Calculated properties

| compound | space group | system | method | remark | result |
|---|---|---|---|---|---|
| monoclinic ZrO2(001) hydroxylated to 7.5 bridged OH groups/nm² | - | N atom (in C8H26HfN4; bonded to H, 2 C and Hf; donating an H bond to O) of reacted Hf(NMe2)4 (turned into C8H26HfN4 (with H2 from the slab, on O)), adsorption density 0.93 nm⁻² | r2SCAN+rVV10 | other products may be lower | N-H bond distance 1.03 angstrom; min. N-C bond distance 1.47 angstrom; longest N–C bond length 1.48 angstrom; N-Hf bond distance 2.40 angstrom; H···O distance as donor D in D–H···O 1.77 angstrom; height h above the top non-H atom of the adsorbate-free slab 1.9 angstrom |
| rhombohedral LaAlO3 | R-3c | F on O's site next to Sr on La's site, in its lowest form at each charge | HSEsol | rough, as the host's stress is far from linear; depends on the cell's size; not checked against measurements | relaxation volume ΔV_rel of the 0 charge state 0.5 Å^3; rate of change of formation energy with (001) in-plane biaxial tensile strain at charge 0 179 meV/%; lowest slope of formation energy vs. tensile strain among defect orientations, uniaxial stress along [100], charge 0 32 meV/%; strain sensitivity of the defect formation energy under [100] uniaxial tensile stress, signed maximum over orientations (q = 0) 34 meV/% |
| amorphous In-Ga-Zn-O (In:Ga:Zn = 3:2:1) | - | O atom (bonded to 1 In, 1 Ga and 2 Zn; 3.82 Å from the defect) at interstitial H (charge -1; as a hydroxyl; nearest metals Ga at 2.5 Å, In at 2.7 Å, In at 2.9 Å, In at 2.9 Å and In at 3.0 Å) | r2SCAN | not checked against measurements; a learned potential made the glass; it may ionize in a larger cell; metals trap two of the electrons, and in HSE06 such forms are almost never as stable as charge +1; includes a lasting rearrangement of the glass; without the cell's charged background, about 0.2 eV higher per unit of positive charge; with the core hole its sign may differ | O 1s binding energy shift without final-state effects, relative to the O average in the defect-free film 0.06 eV; defect-induced initial-state shift in the O 1s binding energy of the same atom -0.15 eV |
| oxygen vacancy close to the interface between amorphous Al2O3 and (-201) β-Ga2O3 | - | 0.7 Å into the amorphous Al2O3 from interface 2, total charge +2, reaction: H in the O vacancy + H on a nearby anion → the vacancy + H2 | r2SCAN | one path at one site in one model; the reactants have a lower arrangement; not checked against measurements | activation energy of the forward reaction 0.43 eV; reaction energy, ΔE 0.28 eV |
| TiTaN2 | I41/amd | vacancy-assisted Rh migration, ordered alloy, substitutional on the N site, paired with a N vacancy | RPBE on r2SCAN geometries | the same calculation in r2SCAN missed its lab check | Q at fixed vacancy concentration 1.95 eV |
| zinc blende AlN with In on 8.33% of the cation sites and Lu on 8.33% of the cation sites | - | stress-free, one quasi-random Al40In4Lu4N48 cell | HSE06 on r2SCAN+rVV10 geometries | not checked against measurements | ΔE_VBM with respect to the wurtzite phase (aligned at anion sites) -0.05 eV; conduction band edge position relative to the wurtzite conduction band edge, aligned at the anions -0.30 eV |
| ordered Mg0.5Zn0.5Se | P-4m2 | interstitial Ta atom, chemically ordered alloy, growth conditions giving the lowest formation energy, Δμ(Ta) = -0.11 eV with respect to elemental Ta | r2SCAN+rVV10 with HSE06 band edges | a lower state may be missing; the defect may not keep this charge in a larger cell; an unsure finite-size correction; not checked against measurements | formation energy at the VBM for charge state +5 0.10 eV |
| Be-substituted SiGe (F-43m, Si-site dopant fraction 6.25%, dopant concentration 1.5×10²¹ cm⁻³) | - | ordered alloy, neutral dopants in a periodic supercell, undoped r2SCAN lattice parameters, without SOC | r2SCAN | not checked against measurements | CBM-referenced L-valley energy of the dopant-free host 0.421 eV; L-valley energy relative to the conduction band edge (doped minus undoped) 0.037 eV |
| diffusion of the interstitial Cu along the Σ13 (31-40) twin boundary in WC-type TaN | - | - | r2SCAN | not checked against measurements | diffusion barrier along [0001] 2.30 eV; diffusion barrier along [5-720] 8.11 eV |
| Mg/Ir(111) (single adatom, B step, triangular microfacet) | - | - | transition-state theory on r2SCAN+rVV10 | this method missed its lab check on barriers; the program warned about an electronic state | single-path rate of terrace migration by hopping at 25 °C 1.3e+10 s⁻¹; single-path rate of terrace migration by hopping at 100 °C 3.9e+10 s⁻¹; single-path rate of terrace migration by hopping at 250 °C 1.4e+11 s⁻¹ |
| alpha-Al2O3 | R-3c | substitutional Bi on the Al site, net magnetization 1 μB (q = +1), 0 μB (q = 0) | DD-r2SCAN | such values missed their lab check | Eem for electron capture at q = +1 (vertical, if radiative) 5.00 eV; vertical photoionization energy for electron emission from charge state 0 7.57 eV; photon energy of vertical emission on hole capture at charge 0, if radiative 2.57 eV; vertical hole photoionization energy of the defect in charge state +1 5.15 eV |
| C | Fd-3m | W on C's site, charge -1, 1 unpaired electron, no free-carrier scattering, 1e20 defects/cm³ | r2SCAN + T-matrix and Boltzmann transport | this method missed its lab check on dopants that give free carriers; leaves out scattering by the defect's spin or reorientation; rough, as its electronic state depends on the k-points; the force constants are rough | κL (300 K, boundary MFP 20 nm) 59.8 W/m·K; κL (300 K, boundary MFP 100 nm) 152 W/m·K; κL (300 K, boundary MFP 1000 nm) 262 W/m·K |
| interstitial hydrogen close to the interface of a-HfO2 on 1L WS2 | - | depth of 5.6 Å in amorphous HfO2 from interface 2, 1 O neighbor(s) in charge state +1, 3 Hf neighbor(s) in charge state -1 | HISS | one site in one model; one charge is only metastable; the H stays a proton, with its electrons on the stack's own atoms; its depth differs with its charge; the same calculation in HSE06 missed its lab check | (+1/0) charge transition level above the VBM of monolayer WS2 4.85 eV |
| the aqueous cleavage of the Si-Si bond of Si(OH)3-SiF3 (a cluster model of silicon) by HF | - | 3 further explicit waters, etchant at 1 mol/L, associative path | ωB97M-V/SMD//B3LYP-D4 | this method missed its lab check | electronic energy of the post-reaction complex with respect to the separated reactants -182.2 kJ mol⁻¹ |
| intermediate in the aqueous cleavage of the Ge-Ge bond of GeH3-GeH3 (a cluster model of germanium) by NH2O⁻ | - | 3 further explicit waters, etchant at 1 mol/L, direct path with no adduct; at this point: with the bond broken and a new group on the center | ωB97M-V/SMD//B3LYP-D4 | - | intrinsic atomic orbital (IAO) charge on the Ge center 0.82 e; leaving-germanium IAO charge -0.42 e; Wiberg bond order of the new Ge–O bond 0.68 |
| α-cristobalite SiO2(101) with 4.9 single silanols per nm² | - | band of the torsion of OH2 bonded to La (mixed with the rock of OH2 bonded to La; one mode per cell) at the reacting site after the step La-O-H* + Hf(NMe2)4 → La-O-Hf(NMe2)3* + HNMe2 (earlier: LaCp3 binds at O-H and loses Cp as CpH, then H2O replaces the grafted group's Cp with OH, releasing CpH (twice)), 1.6 nm² cell | r2SCAN+rVV10 | not checked against measurements; other bonds also changed, which the equation doesn't show; the product may have lower forms | IR intensity per cell with the field normal to the surface 53 km/mol |
| a bilayer of WSiGeN4 (N-Si-N-W-N-Ge-N from the bottom) on WSiGeN4 (N-Ge-N-W-N-Si-N from the bottom) in AbBcBbA AcCbCcA stacking | - | sites lettered from the bottom, anions in capitals | HSE06-D3(BJ) on r2SCAN+rVV10 geometries | not checked against measurements; sensitive to the layer spacing, which this method didn't relax | relative energy with respect to AbBcBbA BaAcAaB stacking 137.16 meV per unit cell |
| SiCl4(a) → SiCl3(a) + Cl(a) on Si-terminated t-WSi2(112) predosed to a coverage of 6.4 Br atoms/nm² | - | slab area 1.24 × 10⁻¹⁴ cm² per cell | RPBE//rev-vdW-DF2 | the layer has a lower arrangement that the search missed; the surface itself rearranges; counts from the reactant's rearranged layer; the top may be too high, as its layer is in a higher form than the reactant's | transition-state energy referenced to the vapour-phase reactant 3.56 eV |
| MgZnO2 | Pmc21 | Ca on Mg's site, an ordered alloy, with the pure elements as reservoirs | r2SCAN with HSE06 band edges | not checked against measurements | formation energy for EF in the middle of the band gap 0.01 eV; most stable charge state with the Fermi level at midgap 0.00 e |
| CH3 adsorbed on Ru(0001) precovered with 2.5 acac per nm² | - | 1.59 nm² cell, acac: acetylacetonate | RPBE//rev-vdW-DF2 | the same calculation in rev-vdW-DF2 missed its lab check on clean surfaces; the clean surface's cell may differ in width | ΔΔE_ads vs. clean surface (positive = weaker binding) 0.57 eV |
| the gas-phase ligand exchange In(CH3)3 + SiF4 → In(CH3)2F + SiF3CH3 | - | - | transition-state theory with Eckart tunneling on ωB97M-V//ωB97X-D3(BJ) | not checked against measurements | log10 of the per-collision reaction probability at 100 °C in the high-pressure limit -13.7; log10 of the per-collision reaction probability at 200 °C in the high-pressure limit -12.0; log10 of the per-collision reaction probability at 300 °C in the high-pressure limit -10.8; log10 of the per-collision reaction probability at 400 °C in the high-pressure limit -10.0 |
| amorphous In2O3 | - | O atom (of a hydroxyl; neighbours In at 2.19 Å (which has 5 O), In at 2.31 Å (6 O), In at 2.47 Å (5 O); H at 0.974 Å; 0.97 Å from the defect) at interstitial H (charge +1; as a hydroxyl; nearest metals In at 2.6 Å, In at 2.7 Å, In at 3.1 Å, In at 3.3 Å and In at 3.4 Å) | r2SCAN | not checked against measurements; a learned potential made the glass; includes a lasting rearrangement of the glass; without the cell's charged background, about 0.2 eV higher per unit of positive charge; with the core hole its sign may differ | O 1s binding energy shift without final-state effects, relative to the O average in the defect-free film 0.36 eV; defect-induced initial-state shift in the O 1s binding energy of the same atom 0.79 eV |
| the gas-phase insertion IrH(PF3)4 + SiH2 → Ir(SiH3)(PF3)4 | - | - | PBE0-D3(BJ) on a saddle from the learned potential OrbMol-v2 | not checked against measurements; DFT didn't confirm this saddle | electronic energy of the singlet transition state relative to the separated reactants 17.8 kJ mol⁻¹ |
| 4H-SiC(11-20), clean before adsorbing 3.7 Cl nm⁻² | - | reaction HCl(g) → Cl(surface) + 1/2 H2(g), periodic surface cell, 1.07 nm² in area | RPBE//r2SCAN+rVV10 | r2SCAN+rVV10 missed its lab check on metals | average reaction energy from zero to this coverage -0.91 eV |
| gas-phase reaction Nb(NH2)2Cl3 + NH3 → Nb(NH2)3Cl2 + HCl | - | - | PBE0-D3(BJ)//ωB97X-D3(BJ) | the same calculation in ωB97M-V missed its lab check on transition metals' reaction enthalpies | ΔHr(T = 298 K) 64.9 kJ mol⁻¹ |
| InP | - | substitutional C on the P site next to an interstitial H atom, charge 0, atom: In with 1 C at 2.22 Å and 3 P at 2.58 to 2.60 Å, 2.2 Å from the defect | HSE06 ΔSCF on r2SCAN geometries | such values missed their lab check, which had only other elements; one k-point can split like atoms by about 0.3 eV | In 3d XPS chemical shift relative to the defect-free host -0.24 eV |
| layered hexagonal phase of Al0.75Sc0.25N with silicon on 6.25% of the cation sites and a compensating cation-vacancy concentration of 2.08% of those sites, constrained to stay flat | - | epitaxially strained to the (0001) plane of the wurtzite phase at -3% biaxial strain, single Al32Sc12Si3N48 SQS | LDA | not checked against measurements | cell length a 3.098 angstrom; c-axis length 4.606 angstrom |
| Zr | P63/mmc | Na at a substitutional site | optB86b-vdW on r2SCAN geometries | not checked against measurements | solution energy of Na relative to bulk Na 1.62 eV |
| reaction [CH3][N]1[SiH]2[N]([CH3])[C]12[CH3]* → cyclo[C(CH3)(NCH3)N(CH3)SiH]* on Ni/Si-terminated NiSi(010) (axes b < a < c) | - | - | RPBE//rev-vdW-DF2 | it probably has a faster way to split; further bonds break past the saddle; the top lies below the separated reactants or products | transition-state energy referenced to the vapour-phase reactant -1.19 eV |
| gas-phase reaction Mo(cyclo[CH2CHCHCHCHCHCH])(CO)2 + Si(OH)(OSiH3)3 → MoH(OSi(OSiH3)3)(cyclo[CH2CHCHCHCHCHCH])(CO)2 | - | second reactant: a molecular model of a lone silanol; surface modeled: silica | PW6B95-D3(BJ)//ωB97X-D3(BJ) | not checked against measurements | ΔH‡ (298 K, singlet path, vs. separated reactants) -9.9 kJ mol⁻¹ |
| Al7BN8 | Cm | substitutional Li on the B site, ordered alloy, at the chemical-potential limit that minimizes the defect formation energy, μ_Li = -0.66 eV and μ_B = -1.72 eV referenced to the elements | r2SCAN with HSE06 band edges | the host itself is unstable; the chemical potentials are unsure; not converged with the cell's size; an unsure finite-size correction; not checked against measurements | formation energy at the VBM for charge state +4 0.88 eV; formation energy at the VBM for charge state +3 1.26 eV |
| sinoite (Si2N2O) | - | substitutional F on the O site next to a N-on-O antisite defect, lowest-energy configuration for each charge state | r2SCAN | not checked against measurements | (+/0) charge transition level above the VBM 0.83 eV; pressure derivative of the (+1/0) level position above the valence-band maximum 11 meV/GPa; pressure coefficient of EC − ε(+1/0) 56 meV/GPa |